DFT results

## Li$_4$ZnGa$_2$ (R$\bar{3}$m, rhombohedral)
DFT (r2SCAN) results
bulk modulus: 43 GPa